Simulation summary

1. Na4Sc3US8 in R-3m: HSE06 theoretical band gap E$_g$ 0.35 eV
2. triclinic CmPSe$_4$ in P-1: r²SCAN+rVV10 valence-band hole effective mass at an angle of 7° to the reciprocal axis a* 1.0 m_e, hole band mass in a direction inclined at 21° to [001] 1.9 m_e, hole effective mass at 20° from the normal to the ac plane 7.9 m_e
3. tetragonal Ta$_5$WMn$_4$ in P4/mmm: r2SCAN L* 81, colour parameter a* 0.00, yellowness (b*) 0.00, C* value in CIELAB color space 0.00
4. tetragonal Zr$_5$RhZn$_4$ in P4/mmm: r2SCAN shortest Zr–Rh distance 2.84 angstrom, shortest Zr–Zn distance 2.87 angstrom